First-principles data

polar orthorhombic (Pca21) ZrO₂ with K on 6.25% of the cation sites and compensating vacancies on 4.69% of the O sites, stress-free, Zr₃₀K₂O₆₁ SQS supercell, one configuration by hybrid DFT (HSE06) (remark: not checked against measurements; a more distorted form of the stress-free polar phase is lower) → Hill bulk modulus, B_H 181 GPa, modulus of rigidity (Hill average) 90 GPa
TiF/γ-TiAl(110) (Al-terminated) by optB88-vdW//rev-vdW-DF2 (remark: the same calculation in rev-vdW-DF2 missed its lab check) → ΔE_f (vs. Ti(s), HF(g), H₂(g)) -1.74 eV
Al3Sc (Pm-3m), Ni on Sc's site at the coherent twin boundary on (111), a mirror twin by r2SCAN (VASP) → relaxation volume far from the fault -5.2 Å^3
OH-covered wurtzite ZnO(0001) with 5.6 bridging OH groups per nm², reaction O-H* + SiH2Cl2 → O-SiH2Cl* + HCl (first ligand exchange), periodic surface cell, 1.08 nm² by r2SCAN+rVV10 (remark: this method missed its lab check on barriers; the polar slab has an unscreened field; the products lie above the transition state; the saddle covers only part of the step) → apparent activation energy (TS relative to the separated reactants) -1.22 eV
gas-phase DEA reaction RhOI + e⁻ → RhO⁻ + I by r2SCAN-D4//ωB97X-D3(BJ) (remark: not checked against measurements) → thermochemical threshold E_th(0 K) 0.99 eV
MoCp adsorbed on Si-terminated tetragonal MoSi2(112) by r2SCAN+rVV10//rev-vdW-DF2 (remark: the same calculation in rev-vdW-DF2 missed its lab check) → ΔE_f (vs. Mo(s), CH₄(g), H₂(g)) 3.82 eV
Al₂O₃ with an amorphous structure, reaction Al-O + NH3 → Al-NH2 + H-O of one molecule with one Al-O bond, at one representative 1.91 Å Al–O bond, attacked Al coordinated by 5 O, leaving O by 4 Al at 91°, 92° and 156° to that bond by PBE0-D3(BJ) on r2SCAN+rVV10 geometries (remark: a learned potential made the glass; the starting state may be no true minimum) → calculated Γ-point band gap of the supercell in the pre-reaction complex 6.44 eV
cubic HfMo₂ (Fd3̄m, No. 227), r2SCAN-relaxed structure by r2SCAN with spin–orbit coupling → Fermi velocity averaged over the Fermi surface 6.47 ×10⁵ m/s
HBr adsorbed on Si-terminated Mo3Si(110) by optB88-vdW//rev-vdW-DF2 (remark: the same calculation in rev-vdW-DF2 missed its lab check; some starts fell apart, so it may be short-lived) → binding energy to the surface (negative if bound) -0.38 eV
dissociative electron attachment to gas-phase InF₂(OH) producing InF₂⁻ and OH by r2SCAN-D4//ωB97X-D3(BJ) (remark: not checked against measurements) → thermochemical threshold E_th(0 K) 0.21 eV
loss of one I atom from adsorbed MoI₂ to the Mo(110) surface, leaving MoI* and I*, at a nitrogen precoverage of 10.7 atoms per nm², cell cross-section 1.12 nm^2 by rev-vdW-DF2 (remark: the layer has a lower arrangement that the search missed; the barrier may be too high, as the path starts above the reactants' lowest state; the layer rearranges into a higher form than its reference, and a lower one may exist) → stretched Mo-I bond length in the TS geometry (bond breaking) 3.89 Å, rigid-slab imaginary frequency at the first-order saddle point, given as a positive number 23 cm^-1, q_Bader(ads) at the TS 0.58 e, ZPE correction to the forward barrier -0.01 eV
rearranged form of fluorinated monoclinic ZrO2(-111), with F, after replacing 2.3 O per nm² by 2 F each, removal of one surface atom as ZrF4(g), 1.33 nm² cell by RPBE//r2SCAN+rVV10 (remark: not checked against measurements; a rebuilt layer, which a real surface needn't reach; an upper bound) → removal energy of the most easily removed site found, with surface species providing any ligands 0.34 eV
the gas-phase dissociation HfCl3(NCO)⁻ → HfCl2(NCO)⁻ + Cl by ωB97M-V//ωB97X-D3(BJ) (remark: not checked against measurements) → dissociation energy at 0 K 5.10 eV
interstitial H in amorphous In-Ga oxide (In:Ga = 1:5), 180-atom sample no. 8 by DD-PBE0 (remark: a learned potential made the glass; the activation energy is too high, to judge by measurements) → migration energy for long-range transport measured from the global-minimum site, charge state +1 1.30 eV
a-InGaZnO₄ (low density, 5.53 g/cc), O atom (bonded to 1 In and 2 Zn; 3.46 Å from the defect) at an O vacancy holding one H (charge +1; as H on metal; the missing O was bonded to 1 In and 2 Zn; nearest metals Zn at 1.5 Å, Zn at 1.6 Å, In at 2.5 Å, Ga at 2.9 Å and Zn at 3.4 Å) by HSE06 on r2SCAN geometries (remark: such values missed their lab check; a learned potential made the glass) → ¹⁷O quadrupole coupling C_Q (eQV_zz/h) 5.44 MHz
SiH3 adsorbed on Si-terminated NiSi2(111) precovered with 3.3 (EtCp) per nm², cell cross-section 1.54 nm^2 by rev-vdW-DF2 (remark: the layer has a lower arrangement that the search missed; the search may have missed a lower arrangement of the layer) → net charge of the adsorbed species by Bader analysis 0.02 e, work-function difference between the surface with and without the adsorbate 0.11 eV, harmonic ν_max of the adsorbate 2154 cm^-1
bare W(110) surface, Cl atom (in Cl2HSi; bonded to Si, and to W of the surface) of reacted SiHCl3 (split into Cl2HSi (on W) and Cl (on W)), surface coverage 0.88 nm⁻² by r2SCAN+rVV10 (remark: other products may be lower) → bond length d(Cl-Si) 2.29 Å, Cl–W(surf) bond length 2.58 Å, z coordinate relative to the highest non-hydrogen atom of the slab without adsorbate 2.7 Å
cubic PbSe (Fm3̄m, No. 225), (111) CTB centred on a cation layer by HSE06 on r2SCAN geometries (remark: not checked against measurements) → fault energy per unit area 200 mJ/m²
diamond (C), Au at a substitutional site, defect conc. 1E20/cm³, zero charge, 3 unpaired e⁻ by r2SCAN + T-matrix and Boltzmann transport (remark: this method missed its lab check; leaves out scattering by the defect's spin or reorientation) → lattice contribution to thermal conductivity at 300 K including boundary scattering with L_b = 20 nm 62.7 W/mK, lattice contribution to thermal conductivity at 300 K including boundary scattering with L_b = 100 nm 172 W/mK, lattice contribution to thermal conductivity at 300 K including boundary scattering with L_b = 1000 nm 325 W/mK
clean Si(001)-(2×1), reaction Ga (adatom) + Si (top layer) → Ga (top layer) + Si (adatom) (an adatom's exchange into the top layer), periodic surface cell, 2.36 nm² by HSE06-D3(BJ)//r2SCAN+rVV10 (remark: not checked against measurements; a bare dimer is flat rather than buckled in some state) → E_rxn 0.66 eV, best-site reaction energy to the product, among the sites sampled 0.11 eV
wurtzite GaN with Zn on 6.25% of the cation sites and compensating vacancies on 2.08% of the N sites, stress-free, one quasi-random Ga45Zn3N47 cell, lowest unconstrained path found for polarization reversal in 48 formula units by DFT (r2SCAN) (remark: not checked against measurements) → ΔE_sw (switching barrier) 103.9 meV per formula unit
non-crystalline HfO₂ with 6.7 surface OH groups per square nanometer, reaction O-[C3H9Si]* + Hf(NMe2)4 → O-Hf(NMe2)3* + [C3H9Si]NMe2 (Hf(NMe2)4 = tetrakis(dimethylamido)hafnium) at a full inhibitor layer of (dimethylamino)trimethylsilane (bound by SiMe3(NMe2) + H* → SiC3H9* + C2H7N; 2.5 per nm²), 10 Pa gas pressure, 1.19 nm² cell by transition-state theory on rev-vdW-DF2//r2SCAN+rVV10 (remark: not checked against measurements; an unconfirmed saddle; one patch of a glass that a learned potential made; other bonds change too; with estimated vibrations) → base-10 logarithm of the unimolecular rate constant from the adsorbed state in s⁻¹ at 250 °C -8.2
an extra Al atom in amorphous InGaZnO4, charge +3, Fermi level at mid-gap, mean over cells' lowest sites by DFT (r2SCAN) (remark: not checked against measurements; a learned potential made the glass) → solution energy referenced to bulk Al -6.65 eV, solution energy relative to a free Al atom -10.24 eV
thermal ALD of Ru on Ru(0001) from Ru(dmbd)(CO)3, then N2O, doses: 10 Pa for 2 s then 100 Pa for 10 s, with 5 s purges, dmbd: 2,3-dimethylbutadiene by a mean-field microkinetic model on RPBE//rev-vdW-DF2 (worse than guessing on published processes) (remark: this model missed its lab check; the model has no sink for the precursor's carbon, so any that stays limits growth; self-limited growth, with solid C favoured) → net growth per cycle of ruthenium at a deposition temperature of 400 °C 0.70 atoms/nm²
HF-covered GaAs(110) (0.7 HF/nm², initially bare), reaction HF(g) → HF(surface, split or whole), 1.35 nm^2 surface supercell by RPA@PBEsol//r2SCAN+rVV10 (remark: r2SCAN+rVV10 missed its lab check on metals) → average ΔE of reaction over the coverage range from zero to the present coverage -0.74 eV
amorphous gallium zinc oxide with an atomic Ga:Zn ratio of 1:2, O atom (bonded to 1 Ga and 2 Zn; 3.70 Å from the defect) at an O vacancy (charge +2; the missing O was bonded to 4 Zn; nearest metals Zn at 2.1 Å, Zn at 2.4 Å, Zn at 2.5 Å, Zn at 2.9 Å and Ga at 3.0 Å) by LAK on r2SCAN geometries (remark: such values missed their lab check; a learned potential made the glass; includes a lasting rearrangement of the glass) → ¹⁷O quadrupole coupling C_Q (eQV_zz/h) 5.93 MHz
one Mn atom on a free-standing octahedral (1T) PtS₂ monolayer missing one S atom from the upper face and a nearest S atom from the lower face, at the transition state for crossing the sheet by r2SCAN+rVV10 → out-of-plane distance from the centre plane of the sheet 0.01 Å, Bader effective charge of Mn, positive for electron loss 1.19 e, μ_Mn (Hirshfeld) 3.29 μB, spin moment of the whole cell (N↑ − N↓) 3 μB, minimum Mn–S separation 2.22 Å, minimum Mn–Pt separation 2.33 Å
the 180° domain wall on (10-10) in wurtzite Al0.870B0.130N, the zigzag inversion boundary IDB*, one random arrangement of 216 sites by r2SCAN+rVV10 → l_av(Al), domain interior 1.882 Å, l_av(B), domain interior 1.651 Å, mean bond length d_av of Al in the domain-wall layer 1.877 Å, mean bond length d_av of B in the domain-wall layer 1.632 Å
reaction of SiH₂Cl₂ with CH₃OH to form SiH₂ClOCH₃ and HCl in the gas phase by PBE0-D3(BJ)//ωB97X-D3(BJ) (remark: the same calculation in ωB97M-V missed its lab check on activation energies; part of the path wasn't followed, so the barrier may be higher) → singlet TS enthalpy relative to isolated reactants (T = 298 K) 31.4 kJ mol⁻¹
dissociation of CF₃SO₃H⁺ into SO₂(OH) and CF₃⁺ in the gas phase, parent molecule: trifluoromethanesulfonic acid by ωB97M-V//ωB97X-D3(BJ) (remark: not checked against measurements) → dissociation energy at 0 K 0.40 eV
aqueous oxidation of the Si-Si bond of SiH(GeH3)(SiH3)-SiH3 (a cluster model of SiGe) by HO2⁻, 1 M etchant, +3 explicit H2O, multi-step oxidation by LC-ωPBE-D3(BJ)/SMD//B3LYP-D4 (remark: this method missed its lab check) → ΔG of the reactant complex vs. separated reactants (25 °C) 30.7 kJ mol⁻¹, ΔG(INT) vs. separated reactants (bond intact, 25 °C) 23.8 kJ mol⁻¹, free energy of the second transition state (formation of the Si-O bond with cleavage of the Si-Si and O-O bonds) with respect to the isolated reactants at 25 °C 71.5 kJ mol⁻¹, ΔG_PC relative to isolated reactants (T = 25 °C) -470.4 kJ mol⁻¹
Si(110), with one H on each top Si atom, after adsorbing 9.6 H per nm², reaction H(g) → H(surface), 1.25 nm² cell by HSE06//r2SCAN+rVV10 (remark: r2SCAN+rVV10 missed its lab check on metals; a rebuilt layer, which a real surface needn't reach) → average ΔE of reaction over the coverage range from zero to the present coverage -2.19 eV